Calculated properties

* half-Heusler yttrium platinum antimonide, Sb-site C (C_{Sb}): DFT-HSE06 (0/−1) charge transition level above the VBM 0.01 eV, (0/−1) charge transition level below the CBM 0.78 eV
* ordered Mg0.75Zn0.25O (P-43m, #215), O vacancy defect (Vac_{O}): DD-RSH-CAM (remark: further charges may be stable) (+2/+1) charge transition level above the VBM 3.54 eV, (+2/+1) charge transition level below the CBM 2.94 eV, (+1/0) charge transition level above the VBM 4.27 eV, (+1/0) charge transition level below the CBM 2.22 eV
* Cu2BeSiTe4 (I-42m, #121), Cu vacancy defect (Vac_{Cu}): DD-RSH-CAM (0/−1) charge transition level above the VBM 0.04 eV, (0/−1) charge transition level below the CBM 0.91 eV
* ordered BeGe0.5Si0.5P2 (I-4, #82), interstitial H (H_{i}): r2SCAN with HSE06 band edges (+1/−1) charge transition level above the VBM 1.24 eV, (+1/−1) charge transition level below the CBM 0.34 eV
* luzonite-type In0.25Ga0.75N, Ga-site Mg (Mg_{Ga}): r2SCAN with HSE06 band edges (0/−1) charge transition level above the VBM 0.14 eV, (0/−1) charge transition level below the CBM 2.00 eV
* CuAu-ordered copper aluminum disulfide, Al antisite on the Cu site (Al_{Cu}): r2SCAN with HSE06 band edges (remark: further charges may be stable) (+2/0) charge transition level above the VBM 1.81 eV, (+2/0) charge transition level below the CBM 0.94 eV
* Cu2CdSiTeSe3 (Cm), In on Cd's site: DFT-HSE06 (+1/0) charge transition level above the VBM 1.17 eV, (+1/0) charge transition level below the CBM 0.20 eV, (0/−1) charge transition level above the VBM 1.32 eV, (0/−1) charge transition level below the CBM 0.06 eV
* ordered Hg0.5Cd0.5Se0.5S0.5 (R3m, #160), Hg-site Li (Li_{Hg}): DD-RSH-CAM (0/−1) charge transition level above the VBM 0.03 eV, (0/−1) charge transition level below the CBM 0.88 eV
* beta-silicon nitride (P6_3/m, #176), Si-site P next to interstitial O (P_{Si}–O_{i}): PBE0 (+1/0) charge transition level above the VBM 1.73 eV, (0/−1) charge transition level above the VBM 2.03 eV
* barium lanthanum oxide BaLa2O4 (Pnma, #62), O vacancy defect (Vac_{O}), site 4c at 0.49 0.25 0.28: DFT-HSE06 (remark: further charges may be stable) (+2/+1) charge transition level above the VBM 3.08 eV, (+2/+1) charge transition level below the CBM 1.47 eV, (+1/0) charge transition level above the VBM 4.28 eV, (+1/0) charge transition level below the CBM 0.27 eV
* ordered Ga0.5Al0.5P (P-4m2, #115), native P interstitial (P_{i}): DFT-HSE06 (remark: further charges may be stable) (+1/−1) charge transition level above the VBM 1.35 eV, (+1/−1) charge transition level below the CBM 0.93 eV
* Ba4Bi2O (I4mm), Bi on O's site: DFT-HSE06 (remark: further charges may be stable) (+3/+1) charge transition level above the VBM 0.33 eV, (+3/+1) charge transition level below the CBM 0.74 eV, (+1/0) charge transition level above the VBM 0.54 eV, (+1/0) charge transition level below the CBM 0.53 eV